Calculations on Rh solute in hafnium diboride (P6/mmm) (chemical-potential range limited by precipitation of the pure elements or by vacancies forming spontaneously, without other compounds as competing phases) with RPBE on r²SCAN geometries (remark: the same calculation in r2SCAN missed its lab check; may not be converged with the cell's size; this route is in doubt) yield a Hf-rich equilibrium activation enthalpy of diffusion via V_Hf, with its most stable site as the zero of energy of 10.38 eV and an equilibrium Ea for Hf-vacancy-assisted diffusion from the ground-state site, B-rich of 5.70 eV.